{"compound": "Tl2CuMgScTe4", "space_group": "R3m", "method": "r2SCAN", "E_form [eV/atom]": -0.76}
{"compound": "Hf4ScN4", "space_group": "#87", "method": "the Boltzmann equation for a metal (r2SCAN, scaled by Ziman's formula, with PBEsol's spin-orbit correction)", "phonon contribution to the resistivity at 77 K from Ziman's formula with the r2SCAN functional and any spin-orbit coupling (SOC) correction [uOhm cm]": 3.48}
{"compound": "KLiO2", "space_group": "P63/mmc", "method": "HSE06, on the structure from r2SCAN", "ε_∞ (HSE06)": 2.49}
{"compound": "GaIn2O4", "space_group": "#227", "method": "r2SCAN+rVV10", "plasma energy (minimum over polarisation directions) [eV]": 3.60, "intermediate-to-maximum principal plasma frequency ratio": 1, "flat-surface solar absorptance [%]": 59, "visible light transmission (VLT) at 10 nm film thickness [%]": 87, "plasmonic quality factor −ε_1/ε_2 at 633 nm": 0.02, "reflectivity R(λ = 633 nm) [%]": 18}
{"compound": "Ti4La4BaO15", "space_group": "#158", "method": "r2SCAN", "remark": "without LO-TO splitting", "highest optical phonon frequency at Γ [1/cm]": 790}
{"compound": "TiNbCu", "space_group": "P4/nmm", "method": "r2SCAN", "volumetric mass density [g/cm³]": 7.32, "energy relative to the most stable decomposition products [meV/atom]": 20, "cohesive energy [eV/atom]": 5.06, "total density of states (TDOS) at E_F [per eV per atom]": 0.88}
{"compound": "Os2TiHf", "space_group": "#225", "system": "spin-orbit: if heavy", "method": "the bands' velocities (r2SCAN, with PBEsol's spin-orbit correction)", "unscreened plasma frequency (r2SCAN, spin-orbit corrected where applicable) [eV]": 2.89}
{"compound": "cubic barium titanate", "system": "gap: own, wavelength: 248, period: 100, width: 30, height: 150", "method": "r2SCAN with the gap of VASP's r2SCAN, with independent particles", "real part of the film's complex refractive index at 248 nm": 1.75, "248 nm k value of the film": 1.52}